Task: estimate the DFT-PBEsol result for the V_O^0 defect in CdO (#44) (under -1% of biaxial strain in the (110) plane, 32-atom cell, O-rich).
Answer: formation energy E_f 2.29 eV

Task: estimate the DFT-PBEsol result for the V_N^0 defect (site 3 of 4) in SiGe2N4 (#11) (28-atom cell, from the pure elements) (remark: doubtful).
Answer: formation energy E_f 4.19 eV

Task: estimate the DFT-PBEsol result for a neutral Sc-on-Mg antisite in MgScB4 (Pmmm) (24-atom cell, from the pure elements).
Answer: formation energy E_f -2.13 eV

Task: estimate the MACE-MPA-0 (machine-learned potential) result for the V_Al^0 defect in In2AlSbAs2 (#119) (under -3% of biaxial strain in the (001) plane (on the ordered crystal's own axes), 30-atom cell, from the pure elements).
Answer: formation energy E_f 2.24 eV

Q: What does DFT-r2SCAN give for the V_As^0 defect in ordered NiAs0.5Sb0.5 (#187) (32-atom cell, from the pure elements) (remark: doubtful: it includes the strain energy of another functional's geometry)?
A: The formation energy E_f is 1.58 eV.

Task: estimate the DFT-PBE result for the V_Ta^0 defect in θ-TaN (36-atom cell, N-rich).
Answer: formation energy E_f 1.04 eV

Q: What does DFT-PBE give for the V_Al^0 defect (site 2 of 3) in ordered Al1.5Ga0.5O3 (#8) (30-atom cell, from the pure elements) (remark: doubtful: it includes the strain energy of another functional's geometry)?
A: The formation energy E_f is 11.80 eV.

Q: What does PBE+D4 give for the V_Al^0 defect (site 1 of 3) in Ga3Al3PSb5 (#156) (36-atom cell, from the pure elements)?
A: The formation energy E_f is 3.00 eV.

Q: What does DFT-r2SCAN give for the V_Cl^0 defect in cubic antiperovskite Na3OCl (40-atom cell, from the pure elements)?
A: The formation energy E_f is 4.94 eV.

Task: estimate the DFT-PBEsol result for the In_i^0 defect in ordered In0.5Al0.5N (#156) (36-atom cell, from the pure elements).
Answer: formation energy E_f 8.25 eV

Task: estimate the PET-OMAD-S (machine-learned potential) result for a neutral Ag vacancy in Ag (Fm-3m) (27-atom cell, from the pure elements).
Answer: formation energy E_f 1.00 eV
When Ag (Fm-3m) is measured, the vacancy formation energy is 1.09 eV (near the melting point, equilibrium measurements).

Q: What does PBE+D3(BJ) give for the S_Sn^0 defect in HfSnTe3S (#6) (24-atom cell, from the pure elements)?
A: The formation energy E_f is 1.00 eV.

Task: estimate the DFT (LDA) result for the V_Ge^0 defect (site 4 of 5) in ordered Ge0.3125Si0.6875 (#6) (32-atom cell, Si-rich) (remark: doubtful: it includes the strain energy of another functional's geometry).
Answer: formation energy E_f 3.33 eV

Q: What does DFT (LDA) give for a neutral H interstitial in MgZnSe2 (R-3m) (28-atom cell, from the pure elements) (remark: doubtful: it includes the strain energy of another functional's geometry)?
A: The formation energy E_f is 0.89 eV.

Q: What does DFT-PBEsol give for the Cd_Mg^0 defect in Mg2Cd2SeTe3 (#47) (32-atom cell, from the pure elements)?
A: The formation energy E_f is 1.28 eV.

Q: What does PBE+D3(BJ) give for the V_Te^0 defect (site 1 of 2) in Te2Se7 (#1) (36-atom cell, Te-rich) (remark: doubtful: it includes the strain energy of another functional's geometry)?
A: The formation energy E_f is 1.28 eV.

Q: What does PBE+D3 give for the V_Zn^0 defect in ordered ZnS0.5Se0.5 (#115) (32-atom cell, from the pure elements) (remark: doubtful: it includes the strain energy of another functional's geometry)?
A: The formation energy E_f is 3.53 eV.

Task: estimate the DFT-PBE result for the P_S^0 defect (site 3 of 4) in KCrP2S7 (#5) (33-atom cell, from the pure elements).
Answer: formation energy E_f 1.48 eV

Task: estimate the DFT-PBE result for a neutral N interstitial in Mo2GaC MAX phase (P63/mmc) (32-atom cell, from the pure elements) (remark: doubtful: it includes the strain energy of another functional's geometry).
Answer: formation energy E_f 0.63 eV

Task: estimate the DFT-PBE result for a neutral Cd vacancy (11-fold site) in Au5Cd8 (I-43m) (26-atom cell, Cd-rich) (remark: doubtful).
Answer: formation energy E_f 0.26 eV

Q: What does PET-OMat-S (machine-learned potential) give for the V_S^0 defect (site 3 of 4) in NbW2MoS8 (#187) (36-atom cell, from the pure elements) (remark: doubtful: it includes the strain energy of another functional's geometry)?
A: The formation energy E_f is 3.18 eV.

Q: What does PET-OMat-S (machine-learned potential) give for the Ge_Mg^0 defect in cubic Mg2Ge (24-atom cell, Mg-rich)?
A: The formation energy E_f is 2.03 eV.

Q: What does PET-MAD-S 1.6 (machine-learned potential) give for the V_Se^0 defect in pyrite PdSe2 (24-atom cell, Pd-rich)?
A: The formation energy E_f is 0.76 eV.

Task: estimate the DFT-r2SCAN result for the Ni_Al^0 defect in YNiAl (#189) (27-atom cell, from the pure elements) (remark: doubtful: it includes the strain energy of another functional's geometry).
Answer: formation energy E_f 0.91 eV